DFT results

layered LiTiO<sub>2</sub>, wavelength: 633, thickness: 10; PBEsol, from the optical spectrum; Drude plasma frequency: 4.41 eV